{"formula": "Y4GeTe4", "sg": "C2/m", "xc": "r2SCAN+rVV10", "mean Bader charge (Y) [e]": 1.80, "mean Bader charge (Ge) [e]": -2.11, "mean Bader charge (Te) [e]": -1.27}
{"formula": "Y2Rh", "sg": "C2/m", "xc": "DFT (r2SCAN)", "mean Bader charge (Y) [e]": 1.19, "mean Bader charge (Rh) [e]": -2.37}
{"formula": "YAgP2Se6", "sg": "P-31c", "xc": "r2SCAN+rVV10", "mean Bader charge (Ag) [e]": 0.35, "mean Bader charge (Y) [e]": 1.95, "mean Bader charge (P) [e]": 0.44, "mean Bader charge (Se) [e]": -0.53}
{"formula": "VPd5Cu4", "sg": "Pmma", "xc": "DFT (r2SCAN)", "mean Bader charge (V) [e]": 1.19, "mean Bader charge (Pd) [e]": -0.41, "mean Bader charge (Cu) [e]": 0.22}
{"formula": "La4Sb3As", "sg": "Cmmm", "xc": "r2SCAN+rVV10", "mean Bader charge (La) [e]": 1.62, "mean Bader charge (Sb) [e]": -1.59, "mean Bader charge (As) [e]": -1.71}
{"formula": "C20H14ClNO4", "sg": "P-1", "xc": "r2SCAN+rVV10", "mean Bader charge (C) [e]": 0.26, "mean Bader charge (H) [e]": 0.08, "mean Bader charge (O) [e]": -1.19, "mean Bader charge (N) [e]": -1.28, "mean Bader charge (Cl) [e]": -0.25}
{"formula": "ZnNi4O5", "sg": "Immm", "xc": "r2SCAN+U", "mean Bader charge (Zn) [e]": 1.35, "mean Bader charge (Ni) [e]": 1.29, "mean Bader charge (O) [e]": -1.30}
{"formula": "NdVO3", "sg": "P-1", "xc": "r2SCAN+U", "mean Bader charge (Nd) [e]": 2.20, "mean Bader charge (V) [e]": 1.92, "mean Bader charge (O) [e]": -1.37}
{"formula": "FeAlIrO6", "sg": "P-31c", "xc": "r2SCAN+U", "mean Bader charge (Fe) [e]": 2.00, "mean Bader charge (Al) [e]": 2.59, "mean Bader charge (Ir) [e]": 2.27, "mean Bader charge (O) [e]": -1.14}
{"formula": "TiTaFe4", "sg": "F-43m", "xc": "DFT (r2SCAN)", "mean Bader charge (Ti) [e]": 1.36, "mean Bader charge (Ta) [e]": 0.76, "mean Bader charge (Fe) [e]": -0.53}
{"formula": "Ba3Pd7B2", "sg": "R-3m", "xc": "DFT (r2SCAN)", "mean Bader charge (Ba) [e]": 1.18, "mean Bader charge (Pd) [e]": -0.52, "mean Bader charge (B) [e]": 0.05}
{"formula": "KAgFeCl5", "sg": "C2/c", "xc": "r2SCAN+U+rVV10", "mean Bader charge (K) [e]": 0.88, "mean Bader charge (Ag) [e]": 0.62, "mean Bader charge (Fe) [e]": 1.59, "mean Bader charge (Cl) [e]": -0.62}
{"formula": "RaFe2S4", "sg": "I4/m", "xc": "DFT (r2SCAN)", "mean Bader charge (Ra) [e]": 1.62, "mean Bader charge (Fe) [e]": 1.08, "mean Bader charge (S) [e]": -0.94}
{"formula": "TlFeI3", "sg": "Pnma", "xc": "r2SCAN+U+rVV10", "mean Bader charge (Tl) [e]": 0.62, "mean Bader charge (Fe) [e]": 1.07, "mean Bader charge (I) [e]": -0.56}
{"formula": "La3PdN", "sg": "Pnma", "xc": "DFT (r2SCAN)", "mean Bader charge (La) [e]": 1.29, "mean Bader charge (Pd) [e]": -2.04, "mean Bader charge (N) [e]": -1.82}
{"formula": "Co2O(PO4)", "sg": "I41/amd", "xc": "r2SCAN+U", "mean Bader charge (Co) [e]": 1.58, "mean Bader charge (P) [e]": 3.90, "mean Bader charge (O) [e]": -1.41}
{"formula": "Ca2Pt2Sb", "sg": "C2/c", "xc": "DFT (r2SCAN)", "mean Bader charge (Ca) [e]": 1.40, "mean Bader charge (Pt) [e]": -1.25, "mean Bader charge (Sb) [e]": -0.30}
{"formula": "Sr2PtAuIn4", "sg": "Amm2", "xc": "DFT (r2SCAN)", "mean Bader charge (Sr) [e]": 1.37, "mean Bader charge (Pt) [e]": -1.50, "mean Bader charge (Au) [e]": -1.33, "mean Bader charge (In) [e]": 0.02}
{"formula": "ZnSbF6", "sg": "R-3", "xc": "DFT (r2SCAN)", "mean Bader charge (Zn) [e]": 1.55, "mean Bader charge (Sb) [e]": 2.83, "mean Bader charge (F) [e]": -0.73}
{"formula": "C11H13NO4", "sg": "P-1", "xc": "r2SCAN+rVV10", "mean Bader charge (C) [e]": 0.44, "mean Bader charge (H) [e]": 0.10, "mean Bader charge (O) [e]": -1.19, "mean Bader charge (N) [e]": -1.37}
{"formula": "TiPd2Au", "sg": "P4/mmm", "xc": "DFT (r2SCAN)", "mean Bader charge (Ti) [e]": 1.59, "mean Bader charge (Pd) [e]": -0.59, "mean Bader charge (Au) [e]": -0.42}
{"formula": "K2MgBr6", "sg": "C2/m", "xc": "r2SCAN+rVV10", "mean Bader charge (K) [e]": 0.85, "mean Bader charge (Mg) [e]": 1.71, "mean Bader charge (Br) [e]": -0.57}
{"formula": "TlPb2NpBr8", "sg": "P2/m", "xc": "r2SCAN+U", "mean Bader charge (Tl) [e]": 0.71, "mean Bader charge (Pb) [e]": 1.24, "mean Bader charge (Np) [e]": 2.01, "mean Bader charge (Br) [e]": -0.65}
{"formula": "La6ZrO12", "sg": "R-3", "xc": "DFT (r2SCAN)", "mean Bader charge (La) [e]": 2.14, "mean Bader charge (Zr) [e]": 2.65, "mean Bader charge (O) [e]": -1.29}